Simulation summary

Within DFT-HSE06, Ho2TeSe2 (Fddd) is found to have an average volume per atom of 30.6 Å³ per atom. Within DFT-r2SCAN, monoclinic C5Ca4Ni3 (No. 12) is found to have an average volume per atom of 15.5 Å³ per atom.